wurtzite GaN, missing Ga atom paired with a missing N atom, charge -1, spin 1/2, about C1 symmetry, nucleus: Ga with 4 N at 1.95 Å, 3.49 Å from the atom with the most spin by PBEsol on HSE06 geometries → quadrupole coupling eQVzz/h of ⁶⁹Ga 1.74 MHz, net spin on the atom (in its Voronoi cell) -0.001 electrons
β-Ga2O3 (C2/m, monoclinic), Mn-for-Ga substitution, charge +1, spin 3/2, on the Ga site with 6 O at a mean 2.00 Å, about Cs symmetry, nucleus: Ga with 6 O at 1.92 to 2.13 Å, 3.1 Å from the atom with the most spin, mean of 2 alike by PBEsol on HSE06 geometries → quadrupole coupling eQVzz/h of ⁶⁹Ga 10.3 MHz, net spin on the atom (in its Voronoi cell) 0.004 electrons
InGaZnO4 (P2/m), vacancy of Ga next to a vacancy of O, Ga and Zn ordered in rows, charge 0, spin 1/2, on the O site with 2 Ga and 2 Zn at a mean 1.99 Å, about C1 symmetry, nucleus: Ga with 5 O at 1.88 to 2.12 Å, 3.86 Å from the atom with the most spin by PBEsol on HSE06 geometries → quadrupole coupling eQVzz/h of ⁶⁹Ga 13.2 MHz, net spin on the atom (in its Voronoi cell) 0.001 electrons